r2SCAN meta-GGA predicts that LaCo3 (Pmmn) has a (ρλ)_max (worst transport axis) of 63.6 ×10⁻¹⁶ Ω m².

HSE06 hybrid DFT predicts that RbNaMoF6 (P-31c) has a calculated direct band gap of 2.28 eV.

r2SCAN meta-GGA predicts that Zr3Cu4Ge2 (P-62m) has a mean interband ε″ (800–2500 nm) of 28.

r2SCAN+rVV10 gives IrPdSb6 (C2/m) a volume of 25.8 Å³ per atom.

r2SCAN meta-GGA gives MnNiP6 (C2/m) a magnetic moment of 0.12 μ_B/atom.

HSE06 hybrid DFT gives Ba3CoTc2O9 (C2/m) a calculated direct band gap of 1.25 eV.

r2SCAN+U predicts that Nd2ZnMnO6 (C2/m) has a volume of 11.5 Å³ per atom.

r2SCAN shifted to the HSE06 gap predicts that orthorhombic La2TiO5 has a n(0) of 1.99, a high-frequency dielectric constant of 3.98, a real refractive index (589 nm) of 2.04, a Δn(λ → ∞) of 0.005, a refractive-index anisotropy at 589 nm of 0.007 and a νd of 35.

r2SCAN+rVV10 shifted to the HSE06 gap predicts that TiGeSe3 (Pnma) has a calculated offset of the absorption onset above the band gap of 0.08 eV, a photon energy hν at the 10 per micron onset of direct absorption of 1.20 eV, a direct contribution to the absorption coefficient at 589 nm of 46 per μm and a theoretical maximum power conversion efficiency of a 0.5 μm thick solar cell from direct absorption of 17.8 %.

r2SCAN meta-GGA predicts that Sc6Al2C (Fm-3m) has an electric field gradient Vzz at Sc of -5.33 ×10²¹ V/m², an asymmetry parameter η of the Sc EFG tensor of 0.00, a magnitude of e²qQ/h at the Sc site of 28.3 MHz, a position of the highest-frequency peak in the scandium NQR spectrum of 6.07 MHz, an electric field gradient Vzz at Al of 0.00 ×10²¹ V/m² and an electric field gradient Vzz at C of 0.00 ×10²¹ V/m².

r2SCAN meta-GGA gives ScZr5Ru4 (P4/mmm) a (ρλ)_max (worst transport axis) of 34.1 ×10⁻¹⁶ Ω m² and a spin polarisation of the current of 29 %.

r2SCAN+rVV10 shifted to the HSE06 gap gives C7H8N2O2 (Cc) a n(0) of 2.02, a high-frequency dielectric constant of 4.08, a real refractive index (589 nm) of 2.34, a Δn(λ → ∞) of 0.948, a refractive-index anisotropy at 589 nm of 1.544 and a photon energy hν at the 1 per micron onset of direct absorption of 2.71 eV.

r2SCAN meta-GGA predicts that HfTi2PdN (P4/mmm) has a volume of 14.7 Å³ per atom.

r2SCAN meta-GGA gives La5YN6 (C2/m) an electron effective mass along an axis tilted 2 degrees from [101] of 0.24 m_0, an electron mass parallel to the b-axis of 0.25 m_0 and an electron effective mass along an axis tilted 2 degrees from [10−1] of 0.30 m_0.

r2SCAN meta-GGA predicts that Pd3Pt2Sb2 (C2/m) has an imaginary dielectric function ε2 (interband only) at 3 eV of 11 and an imaginary dielectric function ε2 (interband only) at 5 eV of 7.6.

r2SCAN meta-GGA gives Rh4Pt3 (Imm2) an average Bader volume of Rh of 13.6 Å³ and an average Bader volume of Pt of 15.5 Å³.

r2SCAN+U predicts that Mn7(PO4)6 (P-1) has a magnetic moment of 0.57 μ_B/atom.

r2SCAN+rVV10 predicts that Cs2TiBr2F4 (I4/mmm) has an average Bader volume of Cs of 36.3 Å³, an average Bader volume of Ti of 7.2 Å³, an average Bader volume of Br of 36.0 Å³ and an average Bader volume of F of 16.4 Å³.

r2SCAN+U predicts that RbLiNpO3 (Cmcm) has a maximum integrated spin magnetization within an atomic sphere of 2.63 μ_B, an average spin splitting in the highest 1 eV of occupied states of 0.001 eV, a mean spin-splitting energy over the first 1 eV of the unoccupied bands of 0.002 eV and a ΔE (lowest non-altermagnetic order minus lowest altermagnetic order) of 0.0 meV per magnetic atom.

r2SCAN meta-GGA gives TiRhIn (P4/mmm) a color coordinate L* of 75, a CIELAB a* of 1, a b* value of -1 and a C* (CIELAB color) of 2.

r2SCAN meta-GGA gives MgHf3Ni8 (R3m) an imaginary dielectric function ε2 (interband only) at 3 eV of 14 and an imaginary dielectric function ε2 (interband only) at 5 eV of 8.0.

r2SCAN meta-GGA predicts that VPd4Pt4 (I4/mmm) (remark: metallic, and in good metals electrons carry most of the heat) has a B/G of 3.13, a longitudinal speed of sound of 4.58 km/s, a vt of 2.17 km/s, a mean sound speed of 2.44 km/s, a Debye temperature (ΘD) of 296 K and a lower limit of lattice thermal conductivity of 0.82 W/(m K).

r2SCAN meta-GGA gives K3Na3Nb8O15(PO4)5 (R32) an elastic tensor component C11 of 182 GPa, an elastic tensor component C12 of 91.3 GPa, an elastic tensor component C13 of 38.5 GPa, an elastic tensor component C33 of 239 GPa, an elastic tensor component C44 of 49.3 GPa and an elastic tensor component C14 of -1.2 GPa.

r2SCAN meta-GGA predicts that Y4Ru2Ag (R-3m) has a free-carrier plasma frequency of 3.14 eV, an rms electron group velocity at EF of 4.02 ×10⁵ m/s, a resistivity–mean free path product (ρλ) of 20.9 ×10⁻¹⁶ Ω m², a lowest free-carrier plasma energy of 2.89 eV, a largest principal plasma frequency of 3.26 eV and a resistivity × MFP along the best axis of 19.8 ×10⁻¹⁶ Ω m².